O-site N near the a-Al2O3/a-InGaZn4O7 interface, depth in a-InGaZn4O7 = 2.2 Å, relative to interface 1 by HISS (remark: one site in one model; includes a wider rearrangement of the stack; the same calculation in HSE06 missed its lab check) => (+5/+4) charge transition level above the VBM of amorphous InGaZn4O7 1.46 eV, (+4/0) charge transition level above the VBM of amorphous InGaZn4O7 1.89 eV